DFT results

When a neutral Cl vacancy in orthorhombic ClI2Ti in #40 (supercell size: 32 atoms, reference: pure elements) is calculated with DFT-r2SCAN (remark: doubtful: it includes the strain energy of another functional's geometry), the E_form is 2.73 eV.
When a neutral O vacancy in cubic Ba2O6RuZr in #225 (supercell size: 30 atoms, reference: pure elements) is calculated with DFT-HSE06 (remark: doubtful: it includes the strain energy of another functional's geometry), the E_form is 4.01 eV.
We ran DFT (LDA) on a neutral Hf-on-Pt antisite in HfPtS2Se2 in P-3m1 (24-atom cell, from the pure elements) (remark: doubtful: it includes the strain energy of another functional's geometry) and found that its E_form is -2.60 eV.
We ran DFT-PBEsol on a neutral Si vacancy in USiSe in I4/mmm (30-atom cell, from the pure elements) and found that its E_form is 2.14 eV.
We ran DFT-HSE06 on a neutral Ga vacancy in Zr2GaN in P63/mmc (32-atom cell, from the pure elements) (remark: doubtful: it includes the strain energy of another functional's geometry) and found that its E_form is 2.93 eV.
We ran r²SCAN+SOC on a neutral Ta vacancy in hexagonal TaV2 in #194 (Ta-rich limit, 36-atom supercell) and found that its E_form is 6.46 eV.
When a neutral H interstitial in La2PtSi2 in C2/m (30-atom cell, from the pure elements) is calculated with DFT-r2SCAN, the E_form is -0.70 eV.
We ran DFT-HSE06 on neutral Mn on the Al site in orthorhombic AlMnSc in #74 (supercell size: 36 atoms, reference: pure elements) (remark: doubtful: it includes the strain energy of another functional's geometry) and found that its E_form is -16.21 eV.